Simulation summary

At the r²SCAN+rVV10 level, ordered CaI$_{0.5}$Cl$_{1.5}$ [Cm] shows a lattice parameter along the a axis of 25.15 Å, a unit-cell parameter b of 4.191 Å, a c of 7.215 Å, a ρ of 2.751 g/cm3, a mean nearest-neighbor separation of 2.798 Å and a lattice parameter β (conventional cell) of 95.77 °. According to PBEsol, ordered Mg$_{0.5}$Zn$_{0.5}$Se$_{0.25}$Te$_{0.75}$ [P-4m2] (shear strain of +1.5% between the [100] and [001] directions) has an elastic strain energy of 0.383 meV atom⁻¹ and a τ$_{shear}$ of 0.284 GPa. When HfB2 (P6/mmm) is measured, the formation enthalpy is -329 kJ/mol (298 K). According to HSE06, AlB2-type hafnium diboride [P6/mmm] has a formation energy per atom of -1.09 eV/atom. According to HSE06+D3, GaCl (gallium monochloride) [C2/m] has a shortest Cl–neighbor distance in the first coordination shell of 2.406 Å and a maximum first-shell bond length around chlorine of 2.408 Å.